## m-HfO2(-111) with surface hydroxyls present as bridging OH (2.3 nm⁻²) and terminal OH (2.3 nm⁻²), HfCl4 adsorbed, 1.31 nm² cell
r2SCAN+rVV10 results
remark: not checked against measurements
molecular adsorption energy (negative if bound): -3.03 eV

## amorphous SiO2 surface bearing 4.1 OH groups per nm², 1-octanethiol adsorbed, 2.90 nm² cell
r2SCAN+rVV10 results
remark: not checked against measurements; one patch of a glass that a learned potential made; the slab has a lower form
molecular adsorption energy (negative if bound): -1.04 eV

## amorphous Al2O3 surface bearing 7.2 OH groups per nm², MoO2Cl2 adsorbed on a full inhibitor layer of 1,2-ethanedithiol (bound by ethanedithiol + OH* → C2H5S2* + H2O; 2.7 per nm²), less one molecule per cell,, 1.11 nm² cell
HSE06-D3(BJ)//r2SCAN+rVV10 results
remark: not checked against measurements; one patch of a glass that a learned potential made; the slab has a lower form
molecular adsorption energy (negative if bound): -1.63 eV

## clean W(110) surface, trichloro(cyclopentadienyl)hafnium adsorbed on a full inhibitor layer of bis(dimethylamino)dimethylsilane (bound by SiMe2(NMe2)2 → SiC4H12N* + C2H6N*; 1.3 per nm²), less one molecule per cell,, 1.48 nm² cell
optB88-vdW//r2SCAN+rVV10 results
remark: not checked against measurements; the inhibitors move aside, over an unknown barrier
molecular adsorption energy (negative if bound): -1.96 eV

## clean TiN(100) surface, tetrakis(dimethylamido)molybdenum adsorbed on a full inhibitor layer of bis(dimethylamino)dimethylsilane (bound by SiMe2(NMe2)2 → SiC4H12N* + C2H6N*; 1.1 per nm²), 1.78 nm² cell
r2SCAN+rVV10 results
remark: not checked against measurements; its electronic state is in doubt
molecular adsorption energy (negative if bound): -0.77 eV

## amorphous InGaZnO4 surface bearing 6.9 OH groups per nm², tetrakis(dimethylamido)hafnium adsorbed on a full inhibitor layer of butanethiol (bound by BuSH + OH* → C4H9S* + H2O; 5.2 per nm²), 1.16 nm² cell
r2SCAN+rVV10 results
remark: not checked against measurements; one patch of a glass that a learned potential made; the slab has a lower form
molecular adsorption energy (negative if bound): -0.72 eV

## amorphous Si3N4 with surface densities of 4.3 NH2 and 4.3 NH per nm², Mo(CO)6 adsorbed on a full inhibitor layer of hexafluoroacetylacetone (enol) (bound by Hhfac + NH2* → C5HO2F6* + NH3; 1.7 per nm²), less one molecule per cell,, 1.16 nm² cell
r2SCAN+rVV10 results
remark: not checked against measurements; one patch of a glass that a learned potential made; the slab has a lower form
molecular adsorption energy (negative if bound): -0.72 eV

## amorphous Ta2O5 surface bearing 4.7 OH groups per nm², methoxo(methyl)bis(methylcyclopentadienyl)hafnium adsorbed, 1.27 nm² cell
ωB97M-V//r2SCAN+rVV10 results
remark: not checked against measurements; one patch of a glass that a learned potential made; the adsorbed molecule has a nearly broken bond; the slab has a lower form
molecular adsorption energy (negative if bound): -2.14 eV

## clean Cu(111) surface, (cyclopentadienyl)tris(dimethylamido)hafnium adsorbed on a full inhibitor layer of acetic acid (bound by AcOH → C2H3O2* + ½ H2; 6.7 per nm²), 1.48 nm² cell
optB88-vdW//r2SCAN+rVV10 results
remark: not checked against measurements
molecular adsorption energy (negative if bound): -0.77 eV

## clean TiSi2(001) with the C54 structure, tricarbonyl(trimethylenemethane)ruthenium adsorbed on a full inhibitor layer of butanal (bound by butanal → C4H7O* + H*; 3.8 per nm²), less one molecule per cell,, 1.57 nm² cell
rev-vdW-DF2//r2SCAN+rVV10 results
remark: not checked against measurements; the inhibitors move aside, over an unknown barrier; the slab has a lower form
molecular adsorption energy (negative if bound): -0.59 eV

## bare Pt(111), tetrakis(dimethylamido)hafnium adsorbed on a full inhibitor layer of ethanol (bound by EtOH → C2H5O* + ½ H2; 4.2 per nm²), 1.67 nm² cell
optB88-vdW//r2SCAN+rVV10 results
remark: not checked against measurements; the reference layer relaxed to a lower form
molecular adsorption energy (negative if bound): -0.65 eV

## clean p(2×2)-reconstructed Ge(100) surface with asymmetric dimers, Ge2H6 adsorbed, 1.28 nm² cell
optB88-vdW//r2SCAN+rVV10 results
remark: not checked against measurements
molecular adsorption energy (negative if bound): -0.60 eV

## Cu2O(100) model of the Cu native oxide, with 5.6 bridging OH sites per nm², bis(ethylcyclopentadienyl)ruthenium adsorbed on a full inhibitor layer of butanethiol (bound by BuSH + OH* → C4H9S* + H2O; 5.6 per nm²), less one molecule per cell,, 1.43 nm² cell
HSE06-D3(BJ)//r2SCAN+rVV10 results
remark: not checked against measurements
molecular adsorption energy (negative if bound): -0.67 eV

## clean Ru(0001) surface, MoCl5 adsorbed on a full inhibitor layer of pyridine (bound by pyridine → pyridine*; 2.5 per nm²), 1.57 nm² cell
optB88-vdW//r2SCAN+rVV10 results
remark: not checked against measurements
molecular adsorption energy (negative if bound): -1.64 eV

## clean Mo(110) surface, MoO2Cl2 adsorbed on a full inhibitor layer of butanoic acid (bound by nPrCOOH → C4H7O* + O* + ½ H2; 3.9 per nm²), less one molecule per cell,, 1.54 nm² cell
r2SCAN+rVV10 results
remark: not checked against measurements
molecular adsorption energy (negative if bound): -2.78 eV

## AlN(0001) with every outermost Al atom capped, 75% by NH2 and 25% by NH3, trichloro(cyclopentadienyl)hafnium adsorbed, 1.00 nm² cell
ωB97M-V//r2SCAN+rVV10 results
remark: not checked against measurements; the polar slab has an unscreened field
molecular adsorption energy (negative if bound): -0.75 eV